the aqueous cleavage of the Si-Si bond of Si(OH)3-SiH3 (a cluster model of silicon) by H3PO4, 3 further explicit waters, etchant at 1 mol/L, associative path
functional: ωB97M-V/SMD//B3LYP-D4
remark: this method missed its lab check; the change with temperature is unreliable
Gibbs energy of activation at 80 °C taken as the largest increase from the reactants or any preceding minimum: 109.6 kJ/mol
lg(k/s⁻¹) per bond from Eyring theory at 80 °C and c(etchant) = 1 mol/L: -3.3
Gibbs energy of activation at 160 °C taken as the largest increase from the reactants or any preceding minimum: 126.8 kJ/mol
lg(k/s⁻¹) per bond from Eyring theory at 160 °C and c(etchant) = 1 mol/L: -2.3

wet-etch step in which aqueous HF2⁻ and NH4⁺ together break the Si-Ge bond of the SiGe model Si(GeH3)(OH)2-GeH3, 3 additional explicit water molecules, 1 M preassociated etchant, associative pathway
functional: ωB97M-V/SMD//B3LYP-D4
remark: this method missed its lab check; the change with temperature is unreliable; ωB97M-V's barriers for Ge and SiGe are far above those from measured etch rates
Gibbs energy of activation at 80 °C taken as the largest increase from the reactants or any preceding minimum: 53.5 kJ/mol
log10 of the Eyring rate constant per bond (s⁻¹) at 80 °C and 1 M preassociated etchant: 5.0